Compound, System, Functional, Remark, Quadrupole coupling C_Q of ¹⁷O [MHz]
a-Ga2O3, "O atom (bonded to 3 Ga; 3.73 Å from the defect) at interstitial H (charge -1; as a hydroxyl; nearest metals Ga at 2.4 Å, Ga at 2.5 Å, Ga at 2.5 Å, Ga at 2.6 Å and Ga at 2.7 Å)", HSE06 on r2SCAN geometries, "such values missed their lab check; a learned potential made the glass; metals trap two of the electrons, and in HSE06 such forms are almost never as stable as charge +1; includes a lasting rearrangement of the glass", 5.26
amorphous InGaZnO4 (cooled at 270 K/ps), "O atom (bonded to 1 In and 3 Zn; to 1 In and 2 Zn without the defect; 3.32 Å from the defect) at an O vacancy (charge 0; the missing O was bonded to 2 In and 1 Ga; nearest metals In at 1.0 Å, In at 2.2 Å, Ga at 2.9 Å, Ga at 3.4 Å and Zn at 3.7 Å)", LAK on r2SCAN geometries, such values missed their lab check; a learned potential made the glass; the structure isn't a minimum in HSE06, 1.29